DFT results

Formula, System, Method, Density of electronic states g(E) within roughly 0.2 eV on either side of the Fermi level [states/eV per atom]
TiSi, "(010)-oriented slab, ≈8-Å-thick layer", DFT-PBEsol, 0.853
rock salt ZrN(1 1 0) slab, thickness t = 9.7 Å, DFT-PBEsol, 0.359